Simulation summary

Q: What does DFT-r2SCAN give for Sr₃CuN₂ (space group C2/c, monoclinic)?
A: The field gradient Vzz (Cu) is -12.9 ×10²¹ V/m², the field gradient's asymmetry (Cu) is 0.10, the quadrupole coupling size (Cu) is 68.4 MHz, the highest NQR line (Cu) is 34.3 MHz, the field gradient Vzz (N) is -1.79 ×10²¹ V/m² and the field gradient's asymmetry (N) is 0.70.